Calculated properties

[LAK on r²SCAN geometries] 4H polytype of SiC (P6₃mc) in which selenium occupies 1.56% of the silicon sites (7.6×10²⁰ dopants per cm³), periodic array of neutral dopants, site beside 4 C (quasi-cubic), at the undoped r2SCAN lattice, site symmetry 3m, no spin-orbit coupling (remark: not checked against measurements; another form is close in energy, and other methods may prefer it): mean Se-p state energy in the conduction band, E − E_VBM = 3.31 eV, bottom of the Se p level in the conduction band (above the valence band edge) = 3.16 eV, top of the Se-p-derived conduction-band states above the valence band maximum = 3.47 eV, occupation of the Se p level in the conduction band = 0.0 %, share on Se of the Se p level in the conduction band = 29 %